Simulation summary

Compound  Space group  Case  Theory  Remark  Highest optical phonon frequency at Γ [cm-1]
hexagonal SnFe3Ge2  P6/mmm  -  PBEsol  without LO-TO splitting  314
tetragonal Cu5SbTe2  I4/mmm  -  r2SCAN+rVV10  without LO-TO splitting  200
trigonal CsLiZrF6  P312  -  PBEsol  without LO-TO splitting  568
SiSn  P63mc  +1% biaxial strain in the (0001) plane  r2SCAN  without LO-TO splitting  350
tetragonal titanium disulphide  P42/mnm  -  LDA+U  without LO-TO splitting  405
tetragonal Ti2HfCN2  I4/mmm  -  PBEsol  without LO-TO splitting  654
trigonal Cd3BeS2Te2  P3m1  at 6 GPa  PET-MAD-S 1.6 (machine-learned potential)  without LO-TO splitting  607
In6As5Sb  P3m1  -  PET-MAD-S 1.6 (machine-learned potential)  without LO-TO splitting  225
MgCdSSe  P3m1  at 8 GPa  r2SCAN  without LO-TO splitting  387
tetragonal SrMgAg5  I-4m2  -  r2SCAN  without LO-TO splitting  256
monoclinic KBr2  C2/m  +3% biaxial strain in the (100) plane  HSE06  without LO-TO splitting  200
cubic La3CoSn  Pm-3m  +1.6% biaxial strain in the (111) plane, other dimensions held  HSE06  without LO-TO splitting  119
monoclinic Au6P3Te2Se  Cm  -  r2SCAN  without LO-TO splitting  310
tetragonal HfMn3P2  I4mm  -  r2SCAN  without LO-TO splitting  385
rhombohedral Li2ZrI6  R-3  -  LDA  without LO-TO splitting  287
trigonal HfZrPtSe6  P3m1  +0.5% biaxial strain in the (0001) plane  rVV10  without LO-TO splitting  243
rhombohedral LiSnF3  R3m  -  PBEsol  without LO-TO splitting  380
L1₁-ordered PtCu  -  +4.5% biaxial strain in the (11-20) plane, other dimensions held  MEAM (force field)  without LO-TO splitting  112
orthorhombic Nb5Cr  Cmmm  at 20 GPa  PBEsol  without LO-TO splitting  283
ZrIrGe  P-6m2  -  optB88-vdW  without LO-TO splitting  227
orthorhombic HfZrNi4B4  Cmmm  -  PBEsol  without LO-TO splitting  705
monoclinic ScInAl2N4  P2/m  -  r2SCAN  without LO-TO splitting  680
D1a WNi4  -  -  CHGNet 0.3.0 (machine-learned potential)  without LO-TO splitting  213
BaCa2Br6  P-31m  +2.4% uniaxial strain along [0001], other dimensions held  r2SCAN  without LO-TO splitting  207
tetragonal BeHgPb2As4  I-42m  -  PET-MAD-S 1.6 (machine-learned potential)  without LO-TO splitting  482
trigonal Ga2Al4N5P  P3m1  +2.25% biaxial strain in the (11-20) plane, other dimensions held  PBEsol  without LO-TO splitting  741
tetragonal Ga2Se2Te  I41md  -0.5% uniaxial strain along [001]  r2SCAN  without LO-TO splitting  285
In4P3As  P3m1  +1.6% uniaxial strain along [0001]  PBEsol  without LO-TO splitting  320
Nb2Ru  P-3m1  at 2 GPa  PET-OMAD-S (machine-learned potential)  without LO-TO splitting  238
orthorhombic ordered Cs0.5Na0.5S  Imm2  -  PBEsol  without LO-TO splitting  476
orthorhombic Ta2Nb2AsN3  Pmm2  -0.8% biaxial strain in the (001) plane  r2SCAN  without LO-TO splitting  549
tetragonal magnesium indium telluride  P-42m  -  PET-MAD-S 1.6 (machine-learned potential)  without LO-TO splitting  265